Computed values

1. Li16Mn7SiTe8O48 (R3): r²SCAN+U elastic shear modulus 120 GPa, Young modulus 289 GPa
2. orthorhombic Lu-Mg-Ir compound LuMg₂Ir (Cmcm): DFT (r2SCAN) elastic shear modulus 35 GPa, Young modulus 92 GPa
3. tetragonal MgZnSi₂P₄ (I4̄): r²SCAN+rVV10 elastic shear modulus 46 GPa, Young modulus 118 GPa
4. orthorhombic terbium copper silicide (TbCuSi₂) (Cmcm): DFT (r2SCAN) elastic shear modulus 72 GPa, Young modulus 179 GPa
5. orthorhombic Ag₂SiTeS₂ (Imm2): r²SCAN+rVV10 elastic shear modulus 13 GPa, Young modulus 37 GPa
6. AgGe15Te8Se8 (P1): DFT (r2SCAN) elastic shear modulus 18 GPa, Young modulus 44 GPa
7. h-indium manganite (P6₃cm): DFT (r2SCAN) elastic shear modulus 70 GPa, Young modulus 186 GPa
8. FeSi-type ruthenium monosilicide: r²SCAN+rVV10 elastic shear modulus 117 GPa, Young modulus 300 GPa
9. triclinic LiGeTe₂ (P1̄): DFT (r2SCAN) elastic shear modulus 11 GPa, Young modulus 29 GPa
10. ScSi (Pnma): DFT (r2SCAN) elastic shear modulus 80 GPa, Young modulus 193 GPa
11. ZrSbSe (Immm): DFT (r2SCAN) elastic shear modulus 51 GPa, Young modulus 127 GPa
12. TiTaOs2 (Fm-3m): DFT (r2SCAN) elastic shear modulus 123 GPa, Young modulus 324 GPa
13. trigonal Bi₂SbSe₃ (P3̄m1): r²SCAN+D4 elastic shear modulus 19 GPa, Young modulus 47 GPa
14. monoclinic mercury zinc telluride (Hg₂ZnTe₃) (Cc): DFT (r2SCAN) elastic shear modulus 17 GPa, Young modulus 45 GPa
15. rhombohedral samarium bismuth oxide (SmBi₃O₆) (R3): DFT (r2SCAN) elastic shear modulus 17 GPa, Young modulus 47 GPa
16. Zr3Si2 (P4/mbm): DFT-PBEsol elastic shear modulus 94 GPa, Young modulus 231 GPa
17. Ti3Ir3Al2 (R3m): DFT-PBEsol elastic shear modulus 104 GPa, Young modulus 268 GPa
18. triclinic sodium erbium indium bromide (Na₂₄Er₇InBr₄₈) (P1̄): r²SCAN+rVV10 elastic shear modulus 11 GPa, Young modulus 27 GPa
19. BaGeTeO6 (P-6c2): r²SCAN+rVV10 elastic shear modulus 49 GPa, Young modulus 127 GPa
20. La5Te7 (C2/m): r²SCAN+rVV10 elastic shear modulus 20 GPa, Young modulus 53 GPa
21. orthorhombic scandium indium sulfide (Sc₃InS₆) (Fdd2): r²SCAN+rVV10 elastic shear modulus 38 GPa, Young modulus 94 GPa
22. Zr5Sn3C (P63/mcm): DFT-PBEsol elastic shear modulus 80 GPa, Young modulus 198 GPa
23. cubic Ca-Pt-In compound Ca₃Pt₂In (Fd3̄m): DFT (r2SCAN) elastic shear modulus 29 GPa, Young modulus 75 GPa
24. Fe5Sn (C2/m): DFT (r2SCAN) elastic shear modulus 76 GPa, Young modulus 195 GPa